LDA run on HfMoS3Te (P3m1), at 4 GPa finished: V/N = 18.5 Å³/atom
r2SCAN run on NaAgC₂ (sodium silver carbide) (P4/mmm, tetragonal) finished: electron band mass = 0.36 m_0